| Formula | Symmetry | Functional | Reflectance at a wavelength of 450 nm [%] | Reflectance at a wavelength of 550 nm [%] | Reflectance at a wavelength of 633 nm [%] | Reflectance at a wavelength of 650 nm [%] |
|---|---|---|---|---|---|---|
| orthorhombic NRhSc3 | Cmcm, #63 | DFT (r2SCAN) | 40 | 36 | 45 | 47 |
| cubic ordered Ba0.5Ca0.5B6 | Fm-3m, #225 | DFT (r2SCAN) | 32 | 33 | 30 | 29 |